DFT results

Formula, Space group, Theory, Result
C17H21N, P-1, r2SCAN+rVV10, elastic constant (C45) -1.8 GPa; elastic constant (C46) -0.2 GPa; elastic constant (C56) 0.9 GPa
monoclinic PaRuIn, C2/m, r²SCAN, mean Bader basin volume (Pa) 22.6 Å³; mean Bader basin volume (Ru) 21.3 Å³; mean Bader basin volume (In) 22.3 Å³